Measurements on HfO2 (monoclinic, P21/c) at ambient pressure find a band gap of 5.7 eV.
Q: What does GLLB-SC give for ferroelectric orthorhombic HfO2 (at a pressure of 2.5 GPa)?
A: The calculated band gap is 7.53 eV.